monoclinic LaTaO4 (lanthanum tantalate) in P2/c, monoclinic
functional: HSE06
average bond length from La to its 8 closest atoms: 2.513 Å